{"compound": "hexagonal lanthanum sesquioxide", "space_group": "P-3m1", "system": "complex formed by interstitial oxygen and the hydrogen interstitial, q = +1, 6-coordinate O site, point group C1", "method": "RPBE at r2SCAN's lattice", "H–O bond length at the defect [Å]": 0.980, "d(H···O) from the defect H to the closest acceptor it faces [Å]": 2.039, "O-O bond distance at the defect site [Å]": 1.472}
{"compound": "rutile GeO2", "space_group": "P42/mnm", "system": "As on Ge's site next to interstitial H, charge 0, C1 symmetry", "method": "RPBE at r2SCAN's lattice", "H–O bond length at the defect [Å]": 0.991, "d(H···O) from the defect H to the closest acceptor it faces [Å]": 1.858}